First-principles data

With r2SCAN meta-GGA, we obtain for Hf substituting for Ti in epsilon-Ti2N [P42/mnm] (25% Hf) a unit-cell edge length a of 5.041 Å, a length of lattice vector c of 3.085 Å, a mean dopant–neighbour distance over the 3 closest atoms of 2.207 Å and a per-atom volume change ΔV/V_0 of 6.397 %.

Calculations on Bi_{Sn} in CdIn₂SnAs₄ [#121] (substituted fraction x = 1/4) with r2SCAN meta-GGA yield a unit-cell edge length a of 6.150 Å, a length of lattice vector c of 12.20 Å, a mean dopant–neighbour distance over the 4 closest atoms of 2.779 Å and a per-atom volume change ΔV/V_0 of 1.300 %.

Calculations on Tb₂Mo₃Si₄ [#14] with GGA-PBEsol yield a unit-cell edge length a of 6.795 Å, a b-axis lattice constant of 6.829 Å, a length of lattice vector c of 6.691 Å, a density of 8.138 g cm⁻³, an average nearest-neighbor distance ⟨d_NN⟩ of 2.582 Å and a lattice parameter β (conventional cell) of 109.3 degrees.

With r2SCAN meta-GGA, we obtain for LiSc2RuO6 [P21/c] (remark: not the ground state) a unit-cell edge length a of 5.019 Å, a b-axis lattice constant of 5.319 Å and a length of lattice vector c of 9.053 Å.

With GGA-PBEsol, we obtain for Ti_{Sc} in Sc₂CdSe₄ [#141] (substituted fraction x = 1/8) a unit-cell edge length a of 7.877 Å, a length of lattice vector c of 11.11 Å, a mean dopant–neighbour distance over the 6 closest atoms of 2.597 Å and a per-atom volume change ΔV/V_0 of -1.109 %.

Calculations on C_{N} (site 2 of 5) in GaAl₅N₅P [#8] (substituted fraction x = 1/15) with r2SCAN meta-GGA yield a unit-cell edge length a of 11.97 Å, a b-axis lattice constant of 3.184 Å, a length of lattice vector c of 7.787 Å, a mean dopant–neighbour distance over the 4 closest atoms of 1.923 Å and a per-atom volume change ΔV/V_0 of 0.215 %.

Calculations on Cl substituting for O (3-fold site) in Mg3ZnSi2O8 [R-3m] (1 in 16) with r2SCAN meta-GGA yield a unit-cell edge length a of 5.926 Å, a length of lattice vector c of 14.00 Å, an avg. dopant–NN distance of 2.155 Å and a per-atom volume change ΔV/V_0 of 8.031 %.

Calculations on Sb_{S} (6-fold site) in Mg₆ZrS₈ [#139] (substituted fraction x = 1/16) with r2SCAN meta-GGA yield a unit-cell edge length a of 7.459 Å, a length of lattice vector c of 10.56 Å, a mean dopant–neighbour distance over the 6 closest atoms of 2.773 Å and a per-atom volume change ΔV/V_0 of 3.872 %.